r2SCAN+rVV10 gives a top Cu atom (originally bonded to 4 Cl) carrying 1 CH3CN on CuCl₂(001) surface (1.67 nm^2 surface supercell) (remark: a lower magnetic state may exist; a state may be metastable; another spin state is close in energy; includes a change of distant moments) a Bader charge of the Cu atom of 1.01 e, a total Bader charge of the ligands of 0.09 e, an outward displacement of the Cu atom of 2.00 Å, a length of the Cu atom's shortest bond to the surface of 2.22 Å and a number of the Cu atom's remaining bonds to the surface of 3. HSE06 on r2SCAN geometries predicts that an O atom (neighbours Ga at 1.83 Å (which has 4 O), Zn at 1.95 Å (4 O), Zn at 1.97 Å (4 O); 2.98 Å from the defect) at an O vacancy holding one H (charge -1; as H on metal; the missing O was bonded to 1 In, 1 Ga and 1 Zn; nearest metals Ga at 1.7 Å, In at 2.1 Å, Zn at 2.5 Å, Ga at 2.9 Å and Ga at 3.1 Å) in non-crystalline In–Ga–Zn oxide with [In]:[Ga]:[Zn] = 1:2:1 (remark: such values missed their lab check; a learned potential made the glass; it may ionize in a larger cell; metals trap two of the electrons, and in HSE06 such forms are almost never as stable as charge +1) has a quadrupole coupling C_Q of ¹⁷O of 5.58 MHz and a field-gradient asymmetry η of 0.42. r2SCAN predicts that an O atom (bonded to 2 In and 2 Zn; 2.69 Å from the defect) at an O vacancy holding two H (charge 0; as two H on metals; the missing O was bonded to 3 In and 1 Ga; nearest metals Ga at 1.7 Å, In at 2.1 Å, In at 2.3 Å, In at 2.6 Å and Zn at 3.4 Å) in glassy InGaZnO₄ (remark: not checked against measurements; a learned potential made the glass; with the core hole its sign may differ) has an initial-state O 1s binding-energy shift (relative to its element's mean in the defect-free film) of -0.19 eV and an initial-state O 1s binding-energy shift (relative to the same atom without the defect) of -0.11 eV. transition-state theory on rev-vdW-DF2//r2SCAN+rVV10 (no better than guessing on published processes) gives the initial uptake of bis(ethylbenzene)molybdenum after the inhibitor (dimethylamino)trimethylsilane (100 Pa; a full layer wherever it stays) on clean TiN(100) versus amorphous SiO₂ with a surface OH density of 4.1 per nm² (p_precursor = 10 Pa) (remark: this method missed its lab check on sticking probabilities; first steps on ideal surfaces, not a film's selectivity; one patch of a glass that a learned potential made; the limits are for a further step that takes 1 s or no time; the slab has a lower form; this approach missed its lab check on selectivity; uptake on SiO2 is rough; uptake on TiN(100) may be too high) a lower limit of log10 of the uptake rate on TiN(100) over that on SiO2 (150 °C) of 36.0, a lower limit of log10 of the uptake rate on TiN(100) over that on SiO2 (250 °C) of 29.1, a upper limit of log10 of the uptake rate on TiN(100) over that on SiO2 (150 °C) of 46.0 and a upper limit of log10 of the uptake rate on TiN(100) over that on SiO2 (250 °C) of 39.9.